r2SCAN predicts that Hf2Ni2Si3 [Cmcm] has a total magnetic moment per atom of 0.00 Bohr magnetons per atom.
r2SCAN predicts that monoclinic SnZnCu2TeSe3 [Cm, #8] has a density of 5.74 g cm⁻³, an energy above the convex hull of competing phases of 28 meV atom⁻¹ and an atomization energy per atom of 3.21 eV per atom.